Calculated properties

rhombohedral ordered CoGe0.25Si0.75 (R3, no. 146)
functional: GGA-PBEsol
formation energy: -0.59 eV/atom

trigonal CsBMo2O8 (P-3m1, no. 164)
functional: GGA-PBEsol
formation energy: -1.90 eV/atom

tetragonal NaBiRu2O6 (P4mm, no. 99)
functional: GGA-PBE
formation energy: -1.06 eV/atom

rhombohedral BaAl2HfO6 (R32, no. 155)
functional: r2SCAN+D3(BJ)-ATM
formation energy: -3.18 eV/atom

A15 Cr3Si
functional: GGA-PBE
formation energy: -0.35 eV/atom
measured: formation enthalpy = -141.5 kJ/mol (298 K)

triclinic Nb2Mn4FeCo (P1, no. 1)
functional: GGA-PBE
formation energy: 0.06 eV/atom

Mo2S3Se (P3m1)
functional: PBE+D3(BJ)
formation energy: -0.93 eV/atom

AlCu (P-6m2)
functional: MACE-MPA-0 (machine-learned potential)
formation energy: -0.14 eV/atom
measured: AlCu (C2/m): formation enthalpy = -9.8 kcal/mol (298 K)

trigonal ordered Ga0.5Al0.5N (P3m1, no. 156)
functional: LDA
remark: doubtful: it includes the strain energy of another functional's geometry
formation energy: -1.28 eV/atom

Ge8SSe7 (Pm)
functional: rev-vdW-DF2
formation energy: -0.26 eV/atom

orthorhombic TaNb5N6 (Imm2, no. 44)
functional: SevenNet-0 (machine-learned potential)
formation energy: -1.00 eV/atom

Zr2NbN3 (Immm)
functional: GGA-PBE
formation energy: -1.51 eV/atom

Hg3BN3 (P4/mmm)
functional: PET-OMat-S (machine-learned potential)
formation energy: 0.72 eV/atom

trigonal FePtNi2 (P3m1, no. 156)
functional: GGA-PBEsol
remark: doubtful: it includes the strain energy of another functional's geometry
formation energy: 0.04 eV/atom

potarite (PdHg)
functional: MACE-MPA-0 (machine-learned potential)
formation energy: -0.17 eV/atom
measured: formation enthalpy = -11.3 kcal/mol

WSeTe (P-6m2)
functional: r2SCAN+rVV10
remark: doubtful: it includes the strain energy of another functional's geometry
formation energy: -0.29 eV/atom